Simulation summary

crystal & method & activation energy of the metal in the covered boundary [eV] & segregation energy [eV] \\
\hline
120 nm grain size Cu–0.105% B with Σ5(310) CSL boundaries & DFT-PBE & 1.19 & -1.33 \\
100 nm grain size Cu–0.15% Zr with Σ5(310) CSL boundaries & DFT-PBE & 1.36 & -1.80 \\